First-principles data

near-interface O vacancy in a-SiO₂/β-Ga₂O₃(-201), 1.5 Å into the amorphous SiO2 from interface 1, total charge 0, reaction: among the atoms of Si-Si + H2O, a step that breaks Ga-O and O-H and forms Si-H and Si-O by r²SCAN (remark: one path at one site in one model; a more direct path may be much lower; an end point may not be fully relaxed; may include a change elsewhere in the stack; more than one step, with one saddle converged; the path dips below its start; the path dips below its end; only H's modes are counted; not checked against measurements) => ZPE correction to the forward barrier (H) -0.238 eV, ZPE(TS) − ZPE(initial state), D isotope -0.169 eV, zero-point energy correction to the reverse barrier for hydrogen -0.159 eV, zero-point energy correction to the reverse barrier for deuterium -0.113 eV, ZPE correction to the reaction energy (H) -0.079 eV, ZPE correction to the reaction energy (D) -0.056 eV
oxygen vacancy near the interface of silicon (001) with SiO₂, 0.1 Å into the Si from interface 1, total charge +1, reaction: Si-H-Si → Si-Si + H on a nearby anion by r²SCAN (remark: one path at one site in one model; more than one step, with one saddle converged; the products have a lower arrangement; only H's modes are counted; not checked against measurements) => ZPE correction to the forward barrier (H) -0.117 eV, ZPE(TS) − ZPE(initial state), D isotope -0.083 eV, zero-point energy correction to the reverse barrier for hydrogen -0.192 eV, zero-point energy correction to the reverse barrier for deuterium -0.136 eV, ZPE correction to the reaction energy (H) 0.075 eV, ZPE correction to the reaction energy (D) 0.053 eV
silicon dangling-bond defect with one germanium, one oxygen and one silicon neighbor close to the interface of SiO₂ on Si₀.₅Ge₀.₅(001) strained to the silicon lattice constant, 0.7 Å into the Si0.5Ge0.5 from interface 2, total charge 0, reaction: Si-H + H′2 → Si-H′ + HH′ by r²SCAN (remark: one path at one site in one model; the reactants have a lower arrangement; the products have a lower arrangement; only H's modes are counted; the same calculation in HSE06 missed its lab check) => ZPE correction to the forward barrier (H) -0.062 eV, ZPE(TS) − ZPE(initial state), D isotope -0.044 eV, zero-point energy correction to the reverse barrier for hydrogen -0.052 eV, zero-point energy correction to the reverse barrier for deuterium -0.037 eV, ZPE correction to the reaction energy (H) -0.010 eV, ZPE correction to the reaction energy (D) -0.007 eV
V_O near the interfaces of SiO₂ on polar-terminated GaN, 1.2 Å into the amorphous SiO2 from interface 1, the Ga face, (0001), of GaN against SiO2, total charge 0, reaction: the O vacancy + H2 → 2 H on its cations by r²SCAN (remark: one path at one site in one model; more than one step, with one saddle converged; only H's modes are counted, with one too many at the saddle; not checked against measurements) => ZPE correction to the forward barrier (H) 0.079 eV, ZPE(TS) − ZPE(initial state), D isotope 0.056 eV, zero-point energy correction to the reverse barrier for hydrogen 0.007 eV, zero-point energy correction to the reverse barrier for deuterium 0.005 eV, ZPE correction to the reaction energy (H) 0.072 eV, ZPE correction to the reaction energy (D) 0.051 eV
reaction Mo((CH3)3CN)2(N(CH3)2)2* → Mo((CH3)3CN)(N(CH3)2)2* + (CH3)3CN* on Mo(110) precovered with 2.3 (CH3)3CN per nm², simulation cell of 1.75 nm² in the surface plane by rev-vdW-DF2 => zero-point energy contribution to the forward activation barrier 0.00 eV
DB_As (back bonds to two Ga) near the interface between Al₂O₃ and (001)-oriented GaAs with As termination, 0.7 Å into the GaAs from interface 1, the upper As-terminated (001) face of GaAs against Al2O3, total charge 0, reaction: among the atoms of As-H + HF, a step that breaks As-H and F-H and forms As-As and H-H by r²SCAN (remark: one path at one site in one model; a more direct path may be much lower; the start was held apart, and is no minimum; a doubtful saddle; no saddle lies above both ends; only H's modes are counted; not checked against measurements) => ZPE correction to the forward barrier (H) 0.000 eV, ZPE(TS) − ZPE(initial state), D isotope 0.000 eV, zero-point energy correction to the reverse barrier for hydrogen 0.023 eV, zero-point energy correction to the reverse barrier for deuterium 0.016 eV, ZPE correction to the reaction energy (H) -0.023 eV, ZPE correction to the reaction energy (D) -0.016 eV
an O vacancy near the interface of amorphous SiO2 on monolayer MoS2, 3.2 Å into the amorphous SiO2 from interface 1, total charge 0, reaction: Si-Si + H2 → Si-H + H-Si by r2SCAN+rVV10 (remark: one path at one site in one model; may include a change elsewhere in the stack; only H's modes are counted; not checked against measurements) => ZPE correction to the forward barrier (H) 0.066 eV, ZPE(TS) − ZPE(initial state), D isotope 0.046 eV, zero-point energy correction to the reverse barrier for hydrogen -0.096 eV, zero-point energy correction to the reverse barrier for deuterium -0.068 eV, ZPE correction to the reaction energy (H) 0.162 eV, ZPE correction to the reaction energy (D) 0.115 eV
Ga3≡N• dangling bond near the HfO2/GaN(0001) interface, 1.1 Å into the GaN from interface 2, the N face, (000-1), of GaN against HfO2, total charge 0, reaction: N-H + H′2 → N-H′ + HH′ by r²SCAN (remark: one path at one site in one model; the top is that of another move than the named bonds'; the path isn't fully converged; more than one step, with one saddle converged; the path dips below its start; a lower spin state wasn't relaxed; only H's modes are counted; not checked against measurements) => ZPE correction to the forward barrier (H) -0.070 eV, ZPE(TS) − ZPE(initial state), D isotope -0.050 eV, zero-point energy correction to the reverse barrier for hydrogen -0.018 eV, zero-point energy correction to the reverse barrier for deuterium -0.013 eV, ZPE correction to the reaction energy (H) -0.052 eV, ZPE correction to the reaction energy (D) -0.037 eV
reaction Mo((CH3)3CN)2(N(CH3)2)2* → Mo((CH3)3CN)(N(CH3)2)2* + (CH3)3CN* on Si-terminated Mo3Si(110) by rev-vdW-DF2 (remark: the barrier may be far too high, as the path may not begin at the reactant's lowest pose) => zero-point energy contribution to the forward activation barrier 0.03 eV
O-vacancy defect near the HfO₂(100) (orthorhombic)/SiO₂ (amorphous) interface, 0.6 Å into the amorphous SiO2 from interface 1, total charge +1, reaction: H in the O vacancy → the vacancy + H on a nearby anion by r²SCAN (remark: one path at one site in one model; only H's modes are counted, with one too many at the saddle; not checked against measurements) => ZPE correction to the forward barrier (H) 0.001 eV, ZPE(TS) − ZPE(initial state), D isotope 0.001 eV, zero-point energy correction to the reverse barrier for hydrogen -0.061 eV, zero-point energy correction to the reverse barrier for deuterium -0.043 eV, ZPE correction to the reaction energy (H) 0.063 eV, ZPE correction to the reaction energy (D) 0.044 eV
an O vacancy near the interface of GeO2 on Ge(001), 0.6 Å into the amorphous GeO2 from interface 1, total charge 0, reaction: among the atoms of Ge-Ge + HCl, a step that breaks Ge-Ge and O-H and forms Ge-Cl, Ge-O, Ge-H and Ge-O by r²SCAN (remark: one path at one site in one model; a more direct path may be much lower; may include a change elsewhere in the stack; only H's modes are counted, with one too many at the saddle; not checked against measurements) => ZPE correction to the forward barrier (H) -0.158 eV, ZPE(TS) − ZPE(initial state), D isotope -0.112 eV, zero-point energy correction to the reverse barrier for hydrogen -0.108 eV, zero-point energy correction to the reverse barrier for deuterium -0.077 eV, ZPE correction to the reaction energy (H) -0.050 eV, ZPE correction to the reaction energy (D) -0.035 eV
regular O atom near the interface of Al2O3 on As-terminated In0.5Ga0.5As(001), 1.0 Å into the amorphous Al2O3 from interface 1, the upper As-terminated (001) face of In0.5Ga0.5As against Al2O3, total charge +1, reaction: H in a bond of the channel → H on the interface's O by r²SCAN (remark: one path at one site in one model; only H's modes are counted; not checked against measurements) => ZPE correction to the forward barrier (H) -0.070 eV, ZPE(TS) − ZPE(initial state), D isotope -0.049 eV, zero-point energy correction to the reverse barrier for hydrogen -0.180 eV, zero-point energy correction to the reverse barrier for deuterium -0.127 eV, ZPE correction to the reaction energy (H) 0.110 eV, ZPE correction to the reaction energy (D) 0.078 eV
a Si dangling bond (backed by three Si) near the interface of HfSiO4 on Si(001), 0.5 Å into the Si from interface 2, the lower (001) face of Si against HfSiO4, total charge 0, reaction: Si-H → H in one of that atom's back bonds by r²SCAN (remark: one path at one site in one model; only H's modes are counted; the same calculation in HSE06 missed its lab check) => ZPE correction to the forward barrier (H) -0.050 eV, ZPE(TS) − ZPE(initial state), D isotope -0.035 eV, zero-point energy correction to the reverse barrier for hydrogen -0.021 eV, zero-point energy correction to the reverse barrier for deuterium -0.015 eV, ZPE correction to the reaction energy (H) -0.028 eV, ZPE correction to the reaction energy (D) -0.020 eV
W(CH₃)Br₄* fragmentation step giving WBr₄* + CH₃* on an W(110) slab by rev-vdW-DF2 (remark: the saddle has no imaginary mode on a rigid slab; further bonds break past the saddle) => zero-point energy contribution to the forward activation barrier -0.02 eV